Relaxed structures from a DFT study of the reaction NiCl2* + H* → NiCl* + HCl* on Si-terminated NiSi2(111) precovered with 7.8 H per nm²

They can include metastable forms and reference structures, such as a clean host or a free molecule. Learned potentials proposed many of the starting structures, and made any amorphous part.

A slab (H9Ni36Si72), relaxed in rev-vdW-DF2 with the first 54 atoms held:
117
Lattice="11.5344 0 0 -5.7672 9.9891 0 0 0 27.5" pbc="T T F"
Si 0 2.22 6
Si 3.845 2.22 6
Si 7.69 2.22 6
Si -1.922 5.55 6
Si 1.922 5.55 6
Si 5.767 5.55 6
Si -3.845 8.879 6
Si 0 8.879 6
Si 3.845 8.879 6
Ni 1.922 1.11 6.785
Ni 5.767 1.11 6.785
Ni 9.612 1.11 6.785
Ni 0 4.44 6.785
Ni 3.845 4.44 6.785
Ni 7.69 4.44 6.785
Ni -1.922 7.769 6.785
Ni 1.922 7.769 6.785
Ni 5.767 7.769 6.785
Si 0 0 7.57
Si 3.845 0 7.57
Si 7.69 0 7.57
Si -1.922 3.33 7.57
Si 1.922 3.33 7.57
Si 5.767 3.33 7.57
Si -3.845 6.659 7.57
Si 0 6.659 7.57
Si 3.845 6.659 7.57
Si 1.922 1.11 9.139
Si 5.767 1.11 9.139
Si 9.612 1.11 9.139
Si 0 4.44 9.139
Si 3.845 4.44 9.139
Si 7.69 4.44 9.139
Si -1.922 7.769 9.139
Si 1.922 7.769 9.139
Si 5.767 7.769 9.139
Ni 0 0 9.924
Ni 3.845 0 9.924
Ni 7.69 0 9.924
Ni -1.922 3.33 9.924
Ni 1.922 3.33 9.924
Ni 5.767 3.33 9.924
Ni -3.845 6.659 9.924
Ni 0 6.659 9.924
Ni 3.845 6.659 9.924
Si 0 2.22 10.709
Si 3.845 2.22 10.709
Si 7.69 2.22 10.709
Si -1.922 5.55 10.709
Si 1.922 5.55 10.709
Si 5.767 5.55 10.709
Si -3.845 8.879 10.709
Si 0 8.879 10.709
Si 3.845 8.879 10.709
Si 0.03 0.012 12.284
Si -1.898 3.309 12.268
Si 1.972 3.301 12.28
Si 5.798 3.308 12.292
Si -3.829 6.638 12.29
Si 0.027 6.633 12.275
Si 3.882 6.637 12.287
Si -1.902 9.957 12.279
Si 1.963 9.962 12.276
Ni 7.726 2.176 13.045
Ni -1.892 5.521 13.034
Ni 1.948 5.522 13.033
Ni 0.034 8.862 13.027
Ni 3.892 8.864 13.047
Ni 3.897 2.16 13.081
Ni 0.033 2.252 13.069
Ni 5.793 5.529 13.109
Ni -3.832 8.861 13.05
Si 1.944 1.089 13.838
Si 9.658 1.091 13.835
Si 3.862 4.397 13.804
Si 7.731 4.399 13.803
Si -1.891 7.744 13.776
Si 1.956 7.745 13.783
Si 5.824 1.073 13.879
Si 0.031 4.457 13.896
Si 5.798 7.751 13.853
Si 7.763 2.169 15.435
Si 0.038 2.282 15.448
Si -1.885 5.513 15.433
Si 1.97 5.512 15.429
Si 0.046 8.83 15.415
Si -3.811 8.854 15.45
Si 3.894 8.851 15.436
Si 3.902 2.14 15.499
Si 5.809 5.516 15.549
Ni -1.873 7.727 16.021
Ni 1.954 7.729 16.036
Ni 1.928 1.076 16.121
Ni 9.678 1.07 16.127
Ni 3.862 4.372 16.063
Ni 7.753 4.38 16.064
Ni 5.862 1.034 16.19
Ni 5.807 7.744 16.17
Ni 0.041 4.49 16.26
Si 0.041 0.029 16.908
Si 2.002 3.276 16.928
Si 5.813 3.308 16.889
Si 9.608 3.276 16.948
Si -3.759 6.6 16.883
Si 3.846 6.595 16.887
Si -1.904 9.918 16.907
Si 0.039 6.771 17.022
Si 2.03 9.893 16.991
H 6.26 0.789 17.651
H 0.056 5.113 17.68
H 5.798 8.54 17.653
H 5.79 3.393 18.387
H 3.892 6.553 18.389
H 7.725 6.572 18.385
H -1.928 9.926 18.409
H 0.025 7.139 18.484
H 2.258 9.753 18.471
